First-principles data

Cs₄SnGeCl₁₂ [R3̄m]
functional: PBEsol
average electron effective mass: 0.61 m₀

ordered Zr₀.₅Ti₀.₅Si (1 0 0) surface [P2₁/m], film thickness 5.1 Å
functional: r2SCAN
γ_surf: 1.9 J m⁻²

AlB2-type HfB2 [P6/mmm]
functional: AM05
density of states within about 0.4 eV of the Fermi energy: 0.089 states/eV per atom

InAlO₃ [R32]
functional: PBE
average electron effective mass: 0.25 m₀

Fe₃Co₂Ni (1 1 0) surface [P4/mmm], film thickness 6.1 Å
functional: MEAM (force field)
γ_surf: 2.2 J m⁻²

GaAl₅P₂As₄ [Cm]
functional: MACE-MPA-0+D3(BJ) (machine-learned potential)
bulk modulus B0: 91 GPa

Na3AlGeSe [Ima2], (010) surface, 20.6 Å film
functional: HSE06@PBE
VBM depth below vacuum: 2.9 eV

CdYO₂Br [P2₁/m]
functional: MACE-MPA-0 (machine-learned potential)
polycrystalline shear modulus in the Voigt-Reuss-Hill approximation: 16.14 GPa
polycrystalline Young's modulus (Hill): 43.25 GPa
Γ-point frequency of the computational cell's topmost phonon branch: 525.5 1/cm
Hill-averaged Poisson ratio: 0.340
polycrystalline longitudinal sound velocity: 3.733 km/s
speed of sound (shear waves, polycrystal): 1.840 km/s

Ni2B [I4/mcm], C substituting for B, 1 in 8
functional: PBEsol
ΔE_sub: 2.2 eV

Sn2S3Se [P3m1], As substituting for S (site 3 of 3), 1 in 12
functional: PBE+D3(BJ)
cell parameter a: 3.706 Å
c-axis length: 11.83 Å
mean dopant-site bond length (CN = 3): 2.722 Å
volume change per atom: 0.252 %

lead(II) telluride (PbTe) [Fm3̄m]
functional: PBE
calculated smallest direct gap: 0.647 eV
experiment: smallest direct gap = 0.32 eV (rocksalt, 300 K, direct)

CoAg [P-6m2]
functional: MACE-MPA-0 (machine-learned potential)
bulk modulus B0: 135 GPa

ordered W₀.₅Mo₀.₅ (0 1 0) surface [Cmmm], film thickness 9.0 Å
functional: PBE
γ_surf: 3.0 J m⁻²

zinc silicon nitride (ZnSiN₂) [R3m]
functional: HSE06
calculated largest Eg near the Fermi energy: 1.841 eV
calculated HOMO-LUMO energy gap ΔEHL: 1.841 eV

SnBiSbTe₄ [R3m]
functional: rev-vdW-DF2
remark: doubtful: the gap is so narrow that the bands may be inverted
directionally averaged hole effective mass (harmonic mean): 0.068 m₀

E-phase TiNiSi (0 0 1) surface, film thickness 7.0 Å
functional: LDA
density of states within about 0.2 eV of the Fermi energy: 1.030 states/eV per atom

3R-copper indium oxide
functional: PBE
calculated band gap: 0.2 eV

CoAsP [P21], (100) surface, 15.6 Å film
functional: PET-OMat-S (machine-learned potential)
γ_surf: 0.8 J m⁻²

Li4CdP2 [R-3m], (11-20) surface, 6.6 Å film
functional: HSE06@PBE
conduction band minimum below the vacuum level: 3.2 eV

In2Ga3N2As3 [Imm2]
functional: MACE-MPA-0 (machine-learned potential)
average volume per atom: 20 Å^3/atom

CuInSn₂P₄ [I4̄]
functional: PBEsol
cell parameter a: 5.694 Å
c-axis length: 11.38 Å

BiSbS₃ [R3m], 2D slab, 2-layer
functional: LDA
remark: doubtful
VBM depth below vacuum: 5.9 eV

Ta₂MoSi₆ (0 0 1) surface [C222], film thickness 6.5 Å
functional: PBEsol
γ_surf: 2.5 J m⁻²

PbFCl-type calcium hydride bromide, 2D slab, 3-layer
functional: PET-OMAD-S+D3(BJ) (machine-learned potential)
energy of cleavage: 0.5 J m⁻²

lithium tetrafluoroaluminate (LiAlF₄) [P4̄3m], (1 1 0) slab, film thickness 5.9 Å
functional: PBEsol
VBM depth below vacuum: 9.9 eV

SrAl₂Si₂ [P3̄m1]
functional: PBE
density of states within about 0.4 eV of the Fermi energy: 0.142 states/eV per atom

LaFeSi (1 0 1) surface [P4/nmm], film thickness 10.5 Å
functional: r2SCAN
remark: doubtful: it includes the strain energy of another functional's geometry
γ_surf: 1.4 J m⁻²

Ti₅CN₄ [Immm]
functional: r2SCAN
calculated band gap: 0.0 eV

ordered Ga₀.₇₅Al₀.₂₅As [Cm]
functional: PBE+D3(BJ)
remark: doubtful: it includes the strain energy of another functional's geometry
formation enthalpy: -0.3 eV atom⁻¹

Zr₂InN₃ [Immm]
functional: PBE
average volume per atom: 13 Å^3/atom

ScInGa2O6 [R3]
functional: PBE
formation enthalpy: -2.2 eV atom⁻¹

aluminum antimonide (AlSb), (100) slab, thickness ≈ 14 Å, Bi substituted for the outermost Sb
functional: PBE
calculated band gap: 0.0 eV